Computed values

formula, system, theory, remark, solute segregation energy to the energetically preferred site from a substitutional site in bulk TiSi2 (negative if bound) [eV]
Si-site C at the (131) twin boundary in the C54 phase of TiSi2, "1 solute atom per 0.73 nm², axes chosen with a < b < c", r2SCAN meta-GGA, not checked against measurements; the solute relaxes over 1 Å off that site, -1.52